First-principles data

## calcium disilicide (CaSi2) (P-3m1), at the lattice parameters of BaSi2
DFT-PBEsol results
N(E) within ~0.2 eV of EF: 0.212 states/eV per atom

## Mn3Ni3AsP2 (P-6), +2.4% biaxial strain in the (0001) plane
DFT-PBEsol results
N(E) within ~0.2 eV of EF: 0.715 states/eV per atom
spin polarization P close to the Fermi level: -62.71 %
largest atomic spin magnetic moment: 2.312 Bohr magnetons
strain energy per atom: 11.02 meV/atom
mean in-plane stress σ∥ (positive = tensile): 6.129 GPa